DFT results

| Formula | Space group | Method | Density [g/cm³] | Energy above competing phases [meV/atom] | Cohesive energy [eV/atom] |
|---|---|---|---|---|---|
| LiAlGe$_2$As$_4$ | I$\bar{4}$ | r2SCAN+rVV10 | 4.42 | 29 | 3.51 |
| AgMgBe$_2$AlTe$_5$ | C2 | r2SCAN+rVV10 | 4.93 | 40 | 3.41 |